First-principles data

| crystal | space group | system | functional | remark | result |
|---|---|---|---|---|---|
| Cu diffusion along the coincidence interface of Ru(0001) with TiN(001) | - | periodic interface cell with 16:11 surface cells, 4.3° between the lattices, TiN strain 3.1% × -0.2% | PBEsol | the same calculation in r2SCAN missed its lab check; an idealized interface | segregation energy from its most stable site in bulk Ru (negative if bound) -1.39 eV |
| niobium nitride | P-6m2, no. 187 | substitutional iron impurity at the nitrogen site, rich limits from the elemental reference phases or the onset of spontaneous vacancy formation, neglecting secondary compound phases | optB86b-vdW on r2SCAN geometries | not checked against measurements | solution energy (Nb-rich, Fe from bulk Fe) 5.57 eV; solution energy (N-rich, Fe from bulk Fe) 8.24 eV |
| oxygen-vacancy–hydrogen complex near the interface of an amorphous Al2O3 film on amorphous In3GaZn2O8 | - | 1.3 angstroms inside the Al2O3 (amorphous) from interface 1 | r2SCAN | one site in one model; the defect moves or rebonds away from this site; a lower state of another sort isn't counted; a lower structure may be missing; the passivant doesn't stay bonded at the defect; binding against interstitial H probably comes from the glass's unlike sites, not an attraction; includes a wider rearrangement of the stack; not checked against measurements | binding energy (positive if bound) relative to interstitial H 5.8 Å into the amorphous Al2O3 (Fermi level at mid-gap of amorphous In3GaZn2O8) 0.70 eV |
| hydroxylated β-Ga2O3(010), with 5.8 terminal OH and 5.8 bridging OH per nm² | - | C atom (in C4H10Ga; bonded to 2 H, C and Ga; C-C 1.53 Å, C-Ga 1.99 Å) of the adsorbed product of the step O-H* + GaEt3 → O-GaEt2* + C2H6, coverage 0.73 per nm² | PBEsol ΔSCF on r2SCAN+rVV10 geometries | not checked against measurements; the product may have lower forms | core-level C 1s binding-energy shift (relative to C bonded to 2 H, C and Ga in gaseous GaEt3) -0.52 eV |
| isolated slab with 6 metal-atom layers built from bulk P21/c ZrO2 in the (001) orientation | - | (2×1) surface supercell, unpassivated, 2 Dy_Zr + 1 V_O per 54 Å², dopants in the top cation layer | PBEsol on r2SCAN+rVV10 geometries | not checked against measurements | solution energy (taking up bixbyite Dy2O3 and giving off monoclinic ZrO2) -0.063 eV per Dy; change on doping in the vacuum-level step (face near the dopants minus far face) -1.05 eV |
| amorphous In-Zn mixed oxide with a molar In-to-Zn ratio of 1:5 | - | O atom (neighbours Zn at 2.00 Å (which has 5 O), Zn at 2.01 Å (4 O), Zn at 2.11 Å (5 O), Zn at 2.12 Å (4 O), In at 2.24 Å (6 O); 3.9 Å from the defect) at interstitial H (charge -1; as H on metal; nearest metals Zn at 1.6 Å, Zn at 1.7 Å, Zn at 2.9 Å, Zn at 3.2 Å and Zn at 3.2 Å) | r2SCAN ΔSCF | not checked against measurements; a learned potential made the glass; usually not the lowest form at this charge; includes a lasting rearrangement of the glass; without the cell's charged background, about 0.2 eV higher per unit of positive charge | core-level O 1s binding-energy shift (relative to its element's mean in the defect-free film) -0.17 eV |
| Si0.5Ge0.5(100)(2×1) surface with one chlorine atom bonded to each end of every dimer | - | C atom (in CH3; bonded to 3 H, and to Ge of the surface) of reacted AlMe2(OiPr) (split into C4H10AlClO (with Cl from the slab, with no bond to the surface) and CH3 (on Ge)), adsorbed at a surface density of 0.82 × 10¹⁴ per cm² | PBEsol ΔSCF on r2SCAN+rVV10 geometries | its lab check passed, but had no case like this; one random arrangement of the alloy; other products may be lower | core-level C 1s binding energy (from the vacuum level of the adsorbate-free surface, calibrated to one measured line) 289.46 eV |
| alpha-alumina | - | substitutional zinc impurity at the aluminum site neighboring a substitutional zinc impurity at the aluminum site, most favourable atomic arrangement for each defect charge | HSE06 | the spin is unsure; the supercell may bias an open shell's anisotropy; not checked against measurements | slope of the formation energy with tensile biaxial strain in the (001) plane (charge +1, Fermi level at the valence band top) -155 meV/%; slope of the formation energy with tensile strain under uniaxial stress along [100] (charge +1, Fermi level at the valence band top, minimum over orientations) -71 meV/%; slope of the formation energy with tensile strain under uniaxial stress along [100] (charge +1, Fermi level at the valence band top, maximum over orientations) -44 meV/% |
| gas-phase dissociative ionization e⁻ + Ti(NMe2)2(OH)2 → Ti(NMe2)(OH)2 + NMe2⁺ (rearranged) + 2 e⁻ | - | - | r2SCAN-D4//ωB97X-D3(BJ) | not checked against measurements | thermochemical threshold energy at 0 K 9.08 eV |
| solution-phase equilibrium [TeO(HO2)2(OH)3]⁻ ⇄ [TeO2(HO2)2(OH)2]²⁻ + H⁺ (solvent: water) | - | ligand, in any protonation state: peroxide | ωB97M-V/SMD//B3LYP-D4 with 12 explicit outer waters | this method missed its lab check; the method's mean absolute error on like measurements is 1.6 log units | pKa at 25 °C 9.4; standard Gibbs energy of reaction at 25 °C 53.5 kJ/mol |
| aqueous Zr(OH)2F-OZr(OH)3 + HF reaction (Zr–O cleavage, ZrO2 cluster model) | - | with 3 extra explicit water molecules and 1 M etchant, route where the new group first attaches to the metal | LC-ωPBE-D3(BJ)/SMD//B3LYP-D4 | this method missed its lab check; includes the metal's uptake of water; the metal may hold too few waters; forms with a further bridge, which can be much lower, were left out | Gibbs energy of the first transition state relative to the separated reactants (Zr-F forms, 25 °C) -54.1 kJ/mol; Gibbs energy of the first intermediate relative to the separated reactants (with the bond whole and a new group other than water on the metal, 25 °C) -122.9 kJ/mol; Gibbs energy of the second transition state relative to the separated reactants (2 H transfers, 25 °C) -72.0 kJ/mol; Gibbs energy of the second intermediate relative to the separated reactants (with the bond whole and a new group other than water on the metal, 25 °C) -130.3 kJ/mol; Gibbs energy of the third transition state relative to the separated reactants (Zr-O breaks, 25 °C) -80.7 kJ/mol |
| clean (0001) surface of ruthenium | - | band of the rock of CH3 bonded to N (mixed with the antisymmetric N-C stretch of CH3 bonded to N; the 3rd highest in wavenumber of 3 such; 2 modes per cell) at the reacting site before the step NMe2* → NMe* + CH3* (earlier: NMe2 is adsorbed alone), supercell cross-section 1.0 nm² | r2SCAN+rVV10 | such values missed their lab check in r2SCAN+rVV10 | harmonic wavenumber (intensity-weighted mean) 1051 cm-1; harmonic wavenumber with D in place of H 815 cm-1 |
| cleavage of adsorbed SiH2Cl2 to adsorbed SiH2Cl plus adsorbed Cl on Ni/Si-terminated NiSi(111) precovered to 1.9 dmap per nm² | - | 1.54 nm² cell, dmap: 1-dimethylamino-2-propoxide | harmonic transition-state theory on RPBE//rev-vdW-DF2 | an adsorbed state may be short-lived; only a state on top of the layer, and a chemisorbed one may have been missed; the layer has a lower arrangement that the search missed; the barrier may be too high, as the path starts above the reactants' lowest state; only an estimate, as no saddle converged; the reactant is unbound in this method, so this means little | log10 of the forward rate constant in s⁻¹ (200 °C) -3.1; log10 of the forward rate constant in s⁻¹ (300 °C) -0.5; log10 of the forward rate constant in s⁻¹ (400 °C) 1.3 |
| zirconium carbide | Fm-3m, no. 225 | cadmium diffusing interstitially | r2SCAN | not checked against measurements | migration barrier (in all three dimensions) 2.84 eV; solution energy at the highest saddle (against bulk Cd) 10.78 eV; energy of the true interstitial above the lowest form, where it takes a host atom's site 1.64 eV; migration barrier as a true interstitial, never resting on a host atom's site 1.21 eV |
| second transition state in the aqueous oxidation of the Si-C bond of Si(OSiH3)2(OH)-CH3 (a cluster model of a low-k organosilicate) by H2O2 with F⁻ | - | 3 further explicit waters, etchant at 1 mol/L, its parts already together, multistep oxidation; at this point: C-O forms, Si-C breaks, O-O breaks and H transfer | B3LYP-D4/C-PCM | - | Si-C distance (bond to the leaving group) 1.994 Å; magnitude of the imaginary frequency 558 cm-1 |
| chlorinated m-HfO2(-111) with 2.3 on-top Cl and 6.9 bridge-site Cl per nm² | - | recoil ejection of HfCl from the surface, HfCl given 22.82 eV along the outward surface normal as one unit, bound to the surface by 5 Hf-O and 1 Hf-Cl bonds, Hf 2.30 Å beneath the top atom, 1.31 nm² cell, T = 0 K, one MD run | r2SCAN molecular dynamics | - | gain in potential energy (at 13.02 fs) 1.38 eV; gain in potential energy (at 23.43 fs) 2.78 eV; gain in potential energy (at 36.77 fs) 4.75 eV; gain in potential energy (at 51.66 fs) 7.12 eV; gain in potential energy (at 67.17 fs) 10.03 eV; gain in potential energy (at 85.72 fs) 12.54 eV |